Simulation summary

According to r2SCAN, TiIrCoAl in P4mm, No. 99 has a density of electronic states g(E) within roughly 0.2 eV on either side of the Fermi level of 0.557 states/eV per atom and a ⟨vF⟩ of 2.531 10⁵ m/s.

According to r2SCAN, the MnCo5Zn2 (100) surface in I4/mmm, No. 139 (8.0 Å film) has a vacuum work function of 4.65 eV.

At the rev-vdW-DF2 level, a 2D slab of AlSCl in P3m1, No. 156 (1 layer) shows a cleavage energy of 0.26 J/m2.

According to r2SCAN, the FrAsSe3 (100) surface in P21, No. 4 (19.8 Å film) has a surface formation energy of 0.32 J/m2.

At the r2SCAN level, MgTi2Nb in P4/mmm, No. 123 shows an E_form of 0.09 eV atom⁻¹.

At the r2SCAN level, a neutral Al-site vacancy in In3AlP3As in Pmm2, No. 25 (32-atom cell) (remark: doubtful: the moment doesn't fit the electron count, so bands are partly filled on this k-mesh) shows a cell spin magnetic moment of 1.889 Bohr magnetons and a maximum atom-resolved spin moment of 0.379 Bohr magnetons.

According to PBEsol, a (110) thin film of V4WRu (about 8 Å thick, with Os for the outermost Ru) has a mean nearest-neighbour (NN) spacing of 2.528 Å, an out-of-plane distance between the outermost atoms of 6.366 Å and a distance from a substituent to the closest unsubstituted atom of the slab of 2.452 Å.

According to r2SCAN, a neutral Sb-site vacancy (site 4 of 6) in In4GaAlSb6 in P3m1, No. 156 (36-atom cell) has an average outward displacement of the defect's nearest neighbors of -0.712 Å and a max. displacement of host atoms of 2.829 Å.